Computed values

Q: What does r2SCAN+D4 give for Hg3Zn12S3As2Se10 (space group Cm, #8) (close pair) (remark: doubtful)?
A: The defect–defect interaction energy (negative if attractive) is -0.223 eV.